Formula, Case, Functional, Remark, Initial-state Zn 1s core-level binding energy shift relative to the Zn average in the defect-free film [eV], Defect-induced initial-state shift in the Zn 1s binding energy of the same atom [eV]
amorphous-phase InGaZnO4, "Zn atom (bonded to 5 O; 3.73 Å from the defect) at an O vacancy (charge +2; the missing O was bonded to 1 In, 1 Ga and 2 Zn; nearest metals Ga at 2.0 Å, Zn at 2.1 Å, Zn at 2.2 Å, In at 2.4 Å and Ga at 3.5 Å)", r2SCAN, "not checked against measurements; a learned potential made the glass; without the cell's charged background, about 0.2 eV higher per unit of positive charge; with the core hole its sign may differ", -0.15, 0.09